* surface with Cl–Si(O)–Si–Br dimers under +1% strain: r2SCAN ΔSCF with a full core hole Si 2p core-level shift of the right atom 0.73 eV